First-principles data

Calculations on F6 Ga1 La1 (Fm-3m) with r2SCAN yield a mean atoms-in-molecules (AIM) charge on La of 2.42 e, a mean atoms-in-molecules (AIM) charge on Ga of 2.23 e and a mean atoms-in-molecules (AIM) charge on F of -0.78 e.
Calculations on C<sub>12</sub>H<sub>11</sub>ClN<sub>4</sub>O<sub>2</sub> (P-1) with r2SCAN+rVV10 yield a V<sub>zz</sub> at the Cl nucleus of 34.7 ×10²¹ V/m², a η<sub>Q</sub>(Cl) of 0.15, a magnitude of the Cl quadrupole coupling constant of 68.5 MHz and a Cl NQR frequency ν<sub>NQR</sub> (highest line) of 34.4 MHz.
With r2SCAN, we obtain for Al1 La1 Mg1 Ni1 (Cmc2<sub>1</sub>) an average Bader volume per La atom of 24.4 Å³, an average Bader volume per Mg atom of 7.5 Å³, an average Bader volume per Ni atom of 26.2 Å³ and an average Bader volume per Al atom of 23.4 Å³.
With r2SCAN, we obtain for Au1 Na2 (I4/mcm) an occupation n_5d per Au atom of 9.8 and a band center ε_5d − E<sub>F</sub> of occupied Au states of -4.30 eV.
Calculations on Co1 Ga5 Sr1 (P4/mmm) with r2SCAN yield a real dielectric function ε<sub>1</sub>(633 nm) of -5.0 and an Im(ε) at 633 nm of 36.
With r2SCAN, we obtain for EuMo6S8 (R-3) a Eu magnetic moment of 6.64 μ_B.
Calculations on C2 Ga1 Sb1 V4 (P-6m2) with r2SCAN yield a plasma energy of 3.67 eV, a Fermi velocity v<sub>F</sub> (rms) of 3.53 ×10⁵ m/s, a ρλ of 13.8 ×10⁻¹⁶ Ω m², a lowest plasma frequency ω<sub>p</sub> of 2.24 eV, a maximum plasma energy ħω_p of 4.20 eV and a ρ × λ (best axis) of 10.5 ×10⁻¹⁶ Ω m².
Calculations on Sr2FeO4 (I4/mmm) with r2SCAN+U yield a real dielectric function ε<sub>1</sub>(633 nm) of 5.1 and an Im(ε) at 633 nm of 1.3.
Calculations on Ag1 Cl4 Li1 Na2 (Imma) with HSE06 yield a calculated smallest direct gap of 4.60 eV and a calculated E<sub>gap</sub> with SO coupling of 4.56 eV.
With r2SCAN + spin-orbit coupling, we obtain for FeOCl-type zirconium nitride bromide a SOC-induced valence-band spin splitting of 0.00 meV, a spin-splitting parameter α of the valence band of 0.00 eV Å, a magnitude of the conduction-band spin splitting of 0.00 meV and a k-linear conduction-band spin-splitting coefficient of 0.00 eV Å.
Calculations on Nb1 Ta3 Te8 (R-3m) with r2SCAN+rVV10 yield a Nb-site μ<sub>spin</sub> magnitude (incl. SOC) of 0.34 μ_B.
Calculations on Hg2NbBr5 (I4mm) with r2SCAN+rVV10 yield a 5d-projected local density of states at the Fermi level per eV per mercury atom of 0.004, a 4d-projected local density of states at the Fermi level per eV per niobium atom of 0.87 and a 4p-projected local density of states at the Fermi level per eV per bromine atom of 0.091.
With r2SCAN, we obtain for Co1 In1 Y4 (F-43m) an enthalpy of formation of -0.28 eV/atom.
With HSE06, we obtain for Sr<sub>2</sub>Mn<sub>2</sub>CmO<sub>7</sub> (I4mm) a calculated band gap of 0.00 eV.
Calculations on KZnGaBr4 (P21/m) with r2SCAN+rVV10 yield an enthalpy of formation of -1.14 eV/atom.
With r2SCAN, we obtain for B3 Ni1 Ta2 (Fmmm) an unscreened Drude plasma frequency ħω_p of 3.27 eV, a lowest unscreened intraband plasma energy over electric-field directions of 2.98 eV, a lowest bulk plasmon energy of 21.59 eV, a solar energy absorption of an opaque layer of 47 %, a luminous transmittance T<sub>lum</sub> for a 10 nm thin film of 25 % and a spectral width of the indefinite-permittivity range of 0.00 eV.
Calculations on Pd8Sn2Se (C2/m) with r2SCAN yield an unscreened Drude plasma frequency ħω_p of 4.13 eV, a lowest unscreened intraband plasma energy over electric-field directions of 2.58 eV, a plasmonic quality factor −ε<sub>1</sub>/ε<sub>2</sub> at 633 nm of 0.30, a solar energy absorption of an opaque layer of 40 %, a luminous transmittance T<sub>lum</sub> for a 10 nm thin film of 28 % and a spectral width of the indefinite-permittivity range of 0.00 eV.
With r2SCAN+rVV10 shifted to the HSE06 gap, we obtain for Cs2GeSe2S (C2/m) a direct-transition absorption onset at α = 1 × 10⁴ cm⁻¹ of 3.30 eV, a calculated absorption threshold measured from the band-gap energy of 0.23 eV, a direct-transition absorption onset at α = 10 × 10⁴ cm⁻¹ of 3.78 eV, an absorption coefficient at 589 nm from direct transitions of 0.00 per μm and a η<sub>max</sub> of an ideal 0.5 μm thick solar cell (direct transitions only) of 2.2 %.
With r2SCAN+rVV10, we obtain for CuHg2GaSe4 (I-4) a volume-normalised absorption cross-section of a small spherical particle in water over 400–700 nm of 11 μm²/μm³ and a volume-normalised absorption cross-section of a small spherical particle in water over 700–1350 nm of 2.4 μm²/μm³.
Calculations on C4 Dy4 Ni13 (Cmmm) with r2SCAN yield a DOS at the Fermi level of 0.47 per eV per atom.
Calculations on La1 Ru2 Sb2 (I4/mmm) with r2SCAN yield an occupation n_5d per La atom of 2.1, a band center ε_5d − E<sub>F</sub> of occupied La states of -2.60 eV, an occupation n_4f per La atom of 0.2, a band center ε_4f − E<sub>F</sub> of occupied La states of -1.76 eV, an occupation n_4d per Ru atom of 7.6 and a band center ε_4d − E<sub>F</sub> of occupied Ru states of -2.40 eV.
With r2SCAN, we obtain for the 193Ir Mössbauer parameters of B2 Ir2 Rh1 (P2<sub>1</sub>/m) an average isomer shift relative to Ir metal of -0.53 mm/s.
Calculations on BaAu2SbAs (P21/m) with r2SCAN+rVV10 yield a d<sub>NN</sub>(Au–As) of 2.64 angstrom, a d<sub>NN</sub>(Au–Sb) of 2.77 angstrom and a d<sub>NN</sub>(Ba–Au) of 3.40 angstrom.
Calculations on Ti12Ga3Sn (Pmmm) with r2SCAN yield a DOS at the Fermi level of 1.03 per eV per atom.